Computed values

PBEsol+D3 run on AsSCl [P3m1] finished: hole conductivity effective mass (directional harmonic mean) = 0.883 m0, G_Hill = 22.86 GPa, Young's modulus (Voigt–Reuss–Hill average) = 57.53 GPa, elastic stiffness constant C11 = 104.2 GPa, elastic stiffness constant C12 = 33.22 GPa, elastic stiffness constant C13 = 19.08 GPa
r2SCAN run on tetragonal NiCu3 [P4/mmm], (110)-oriented surface, 3.5 Å thick film finished: average distance from each atom to its closest neighbor = 2.417 Å, film thickness (nucleus to nucleus) = 1.744 Å, smallest interatomic separation = 2.353 Å
rev-vdW-DF2 run on RhAl8 [I4/mmm], (100) surface, 8.4 Å film finished: DOS within ~0.2 eV of EF = 0.400 states/eV per atom
r²SCAN+D3(BJ)-ATM run on rhombohedral ZnAlPS [R3m], (11-20)-oriented surface, 13.4 Å thick film finished: theoretical lowest direct band-gap energy E_dir = 2.374 eV
r2SCAN run on trigonal CaCo2P2 [P3221] finished: unit-cell parameter a = 6.315 Å, unit-cell edge length c = 6.537 Å
PBEsol run on orthorhombic Hf5Co2Sb [Fmmm], Sc_Hf (3-fold site), 1/20 substitution (remark: doubtful: it relaxed to a cell whose proportions differ from the given one's by over 8%) finished: DOS within ~0.4 eV of EF = 1.058 states/eV per atom
r2SCAN run on Y3Co2Ni [P4/mmm] finished: unit-cell parameter a = 3.391 Å, unit-cell edge length c = 10.10 Å, density ρ = 6.340 g/cm³, average distance from each atom to its closest neighbor = 2.917 Å, smallest interatomic separation = 2.904 Å
HSE06 run on SrCuZnGe2, (100)-oriented slab, approximately 9 Å thick, indexed in the unit cell of the ordered structure finished: theoretical bandgap energy = 0.0 eV